DFT results

Crystal; Symmetry; Theory; Semilocal IP [eV]; Electron affinity χ from a semilocal functional [eV]
(001)-oriented Cs3Cd2Cl7 surface; I4/mmm, no. 139; r²SCAN+rVV10; 6.11; 2.94